{"compound": "B2 AuMn", "system": "biaxial ε∥ = +1.5%, (111) plane", "method": "WC", "magnetic moment per atom [Bohr magnetons per atom]": 0.00}
{"compound": "h-BN", "system": "under biaxial strain of +1.5% in the (0001) plane, other dimensions fixed", "measured": "unstrained BN (hexagonal, P63/mmc): band gap 6.0 eV (direct)", "method": "rev-vdW-DF2", "calculated band gap Eg [eV]": 3.35}
{"compound": "SnGeS2", "space_group": "Pmc21", "method": "GGA-PBE", "remark": "doubtful: it includes the strain energy of another functional's geometry", "E_f [eV/atom]": -0.36}
{"compound": "HfTaNbN3", "space_group": "Imm2", "system": "+3.6% uniaxial strain along [001]", "method": "GGA-PBE", "a [Å]": 3.091, "cell length b [Å]": 4.402, "lattice parameter c [Å]": 9.986, "crystal density [g cm⁻³]": 12.08, "nearest-neighbor distance averaged over all atoms [Å]": 2.201, "shortest bond length from N to its first coordination sphere [Å]": 2.179}
{"compound": "Li4GeCO6", "space_group": "C2", "method": "GGA-PBEsol", "calculated band gap Eg [eV]": 4.21}
{"compound": "Sn5C7Si4", "space_group": "P3m1, trigonal", "method": "PET-OMAD-S (machine-learned potential)", "lowest zone-center optical phonon frequency (negative if imaginary) [1/cm]": -39.30}
{"compound": "cubic perovskite KNiF3", "space_group": "Pm-3m", "system": "-0.75% biaxial strain in the (001) plane", "method": "GGA-PBE", "remark": "not the ground state", "lowest zone-center optical phonon frequency (negative if imaginary) [1/cm]": 128.8}
{"compound": "FeMn2Ni", "space_group": "P4/mmm", "method": "DFT-LDA", "density of states within about 0.2 eV of the Fermi energy [states/eV per atom]": 1.353, "Fermi velocity averaged over the Fermi surface [10⁵ m/s]": 2.705, "Hill shear modulus [GPa]": 178.0, "aggregate Young's modulus Y (VRH) [GPa]": 450.8, "elastic constant C11 [GPa]": 475.5, "elastic constant C12 [GPa]": 260.2}